Simulation summary

CuNiSb [P4/nmm], on the lattice of RhNiSb / AM05 / average DOS within approximately ±0.2 eV of the Fermi level 0.648 states/eV per atom
Sr2IrCd [Cm, No. 8], +2.25% isotropic strain within the (001) plane / DFT-PBEsol / average DOS within approximately ±0.2 eV of the Fermi level 0.699 states/eV per atom / Fermi-surface average of v_F 3.862 10⁵ m/s / strain energy 10.99 meV per atom / average of the two in-plane principal stresses (tension taken as positive) 2.181 GPa